Simulation summary

- Na3Ca2RhO6 [C2/m]: r²SCAN electron density-of-states effective mass 18 m₀, N_C (300 K) 2e+21 per cm³, separation between the lowest conduction band and the next one of the same spin 0.00 eV, hole mass 12 m₀, valence band DOS mass 18 m₀, VB effective density of states at 300 K 1.9e+21 per cm³
- YLiRb₂Cl₆ [Fm3̄m, No. 225]: r2SCAN+rVV10 electron density-of-states effective mass 3.9 m₀, N_C (300 K) 2e+20 per cm³, energy offset of the second conduction band from the first 0.00 eV, hole mass 2.0 m₀, valence band DOS mass 7.8 m₀, VB effective density of states at 300 K 5.5e+20 per cm³
- SnB2O3F2 [P31m]: r²SCAN electron density-of-states effective mass 2.5 m₀, N_C (300 K) 9.9e+19 per cm³, energy offset of the second conduction band from the first 1.14 eV, hole mass 1.7 m₀, valence band DOS mass 2.9 m₀, VB effective density of states at 300 K 1.2e+20 per cm³
- Ca₃P₄ [Fdd2, No. 43]: r²SCAN electron density-of-states effective mass 1.6 m₀, N_C (300 K) 5.3e+19 per cm³, energy offset of the second conduction band from the first 0.00 eV, hole mass 1.9 m₀, valence band DOS mass 4.0 m₀, VB effective density of states at 300 K 2e+20 per cm³